Computed values

Q: What does vdW-DF-C09 give for a molybdenum dopant on a tungsten site (Mo_W) in NbWSSe3 [P3m1] (1 in 4) (remark: doubtful: it includes the strain energy of another functional's geometry)?
A: The energy of substitution is -0.5 eV.